Calculated properties

At the r2SCAN+rVV10 level, Cd substituting for Mn in Li2MnBr5 (Cm) (1 in 4) shows a substitution energy of 1.74 eV.
At the r2SCAN level, a (001)-oriented surface of orthorhombic La$_2$O$_5$Sr$_2$ (Cmce, orthorhombic) (slab thickness = 10.2 Å) shows an E$_{vac}$ − E$_{CBM}$ of 1.02 eV.
According to vdW-DF3-opt2, monoclinic Ni$_3$Pt$_5$Si$_8$ (Pm, monoclinic) has a near-Fermi-level density of states (DOS, window half-width ≈ 0.4 eV) of 0.271 states/eV per atom.
According to HSE06, a (001)-oriented surface of tetragonal Cs$_2$F$_4$Hg (I4/mmm, tetragonal) (slab thickness = 14.2 Å) has a specific surface energy of 0.13 J m-2.
According to PBEsol, the neutral Ga self-interstitial (Ga$_{i}$) in monoclinic ordered In$_{0.6}$Ga$_{0.4}$Sb (Cm, monoclinic) (relative to the pure elements, supercell of 30 atoms) has a formation energy E$_f$ of 1.21 eV.
At the PBEsol level, a (100) surface slab of FeMoNiPt (≈7 Å thick, Fe → Cr substitution at the outermost Fe sites) shows a net magnetization of 0.55 μB per atom.
According to PBEsol, a substitutional Al impurity at the Ni site (Al$_{Ni}$) in cubic GeNi$_2$O$_4$ (Fd$\bar{3}$m, cubic) (substituted fraction x = 1/8) has a total magnetization of the cell of 13.04 μ_B and a largest single-site spin moment (m$_{max}$) of 1.524 μ_B.
According to HSE06, tetragonal PScTi (P4/nmm, tetragonal) has a near-Fermi-level density of states (DOS, window half-width ≈ 0.2 eV) of 0.662 states/eV per atom.
According to HSE06, a substitutional Cd impurity at the Ga site (Cd$_{Ga}$) in trigonal Ga$_3$O$_{14}$SbSi$_2$Sr$_3$ (P321, trigonal) (11.1% Cd-doped) has a lattice constant a of 8.312 Å, a cell length c of 5.130 Å, an average bond length at the dopant site (4 nearest neighbors) of 2.111 Å and a volumetric strain based on volume per atom of 1.281 %.
At the r2SCAN level, In substituting for Ge in GeSi5 (P2) (1 in 8) shows a lattice constant a of 5.490 Å, a b lattice parameter of 5.502 Å, a cell length c of 8.685 Å, an average bond length at the dopant site (4 nearest neighbors) of 2.530 Å and a volumetric strain based on volume per atom of 0.981 %.
At the PBEsol level, a substitutional Cl impurity at the O site (Cl$_{O}$) (5-fold site) in trigonal Ba$_4$Ir$_2$O$_9$ (P$\bar{3}$m1, trigonal) (substituted fraction x = 1/18) shows a near-Fermi-level density of states (DOS, window half-width ≈ 0.4 eV) of 0.481 states/eV per atom, a spin polarisation near the Fermi level of -14.40 %, a total magnetization of the cell of 6.345 μ_B and a largest single-site spin moment (m$_{max}$) of 0.789 μ_B.
According to r2SCAN, F substituting for O (2-fold site) in WInO4 (P21/c) (1 in 16) has a substitution energy of 0.55 eV.
At the r2SCAN+rVV10 level, the (10-10) surface of CdCo2F6 (P-31m) (17.9 Å film) (remark: doubtful: the cells may be in different spin or electronic states, so their differences needn't come from the stated change) shows a computed band gap E$_g$ of 1.36 eV.
According to r2SCAN+rVV10, a neutral missing Mn atom (V$_{Mn}$) in hexagonal Fe$_2$MnNi (P$\bar{6}$m2, hexagonal) (36-atom host supercell) has a near-Fermi-level density of states (DOS, window half-width ≈ 0.4 eV) of 0.955 states/eV per atom, a spin polarisation near the Fermi level of -65.64 % and a largest single-site spin moment (m$_{max}$) of 3.584 μ_B.
At the HSE12s level, S substituting for O (site 1 of 2) in MoSn2O6 (P42/mnm) (1 in 24) shows a computed widest band gap in the vicinity of the Fermi level of 1.745 eV, a computed HOMO-LUMO gap of 1.745 eV, a total magnetization of the cell of 8 μ_B and a largest single-site spin moment (m$_{max}$) of 1.317 μ_B.
According to AM05, neutral Ti on the Ta site (Ti$_{Ta}$) in trigonal K$_3$O$_9$Ta$_2$Ti (P$\bar{3}$m1, trigonal) (relative to the pure elements, supercell of 30 atoms) (remark: doubtful: it includes the strain energy of another functional's geometry) has a formation energy E$_f$ of 2.20 eV.
At the HSE06 level, a (010)-oriented surface of orthorhombic AsRhS (Pca2$_1$, orthorhombic) (slab thickness = 11.5 Å) shows a computed minimum direct energy gap of 0.823 eV.
At the HSE06 level, a (10$\bar{1}$0) surface slab of CuPt$_2$Si$_2$Sr (approximately 11 Å thick, indexed in the unit cell of the ordered structure) (remark: doubtful) shows a near-Fermi-level density of states (DOS, window half-width ≈ 0.2 eV) of 0.277 states/eV per atom.
According to r2SCAN, a substitutional Zn impurity at the Cd site (Zn$_{Cd}$) (site 2 of 2) in monoclinic As$_3$Ba$_2$Cd$_2$ (C2/m, monoclinic) (substituted fraction x = 1/12) has a lattice constant a of 17.32 Å, a b lattice parameter of 4.570 Å, a cell length c of 12.79 Å, an average bond length at the dopant site (4 nearest neighbors) of 2.660 Å and a volumetric strain based on volume per atom of -0.737 %.
At the PBEsol level, B substituting for N in Hf2InN (R-3m) (1 in 7) shows a near-Fermi-level density of states (DOS, window half-width ≈ 0.4 eV) of 0.358 states/eV per atom.
According to HSE06, a substitutional Ca impurity at the Na site (Ca$_{Na}$) in double perovskite La$_2$NaO$_6$Ru (substituted fraction x = 1/4) (remark: not the ground state) has a total magnetization of the cell of 11 μ_B and a largest single-site spin moment (m$_{max}$) of 1.851 μ_B.
According to HSE06, the neutral Bi self-interstitial (Bi$_{i}$) in tetragonal Bi$_2$HfPd$_9$ (P4/mmm, tetragonal) (relative to the pure elements, supercell of 24 atoms) (remark: doubtful: it includes the strain energy of another functional's geometry) has a formation energy E$_f$ of 2.77 eV.
At the r2SCAN level, a substitutional Au impurity at the Zn site (Au$_{Zn}$) (site 1 of 4) in monoclinic Cd$_2$S$_3$Se$_3$Zn$_4$ (Pm, monoclinic) (substituted fraction x = 1/8) shows a substitution energy of 2.66 eV.
According to PBEsol, a substitutional Cd impurity at the Si site (Cd$_{Si}$) in scheelite-type O$_4$SiZr (substituted fraction x = 1/8) has a total magnetization of the cell of 1.998 μ_B and a largest single-site spin moment (m$_{max}$) of 0.197 μ_B.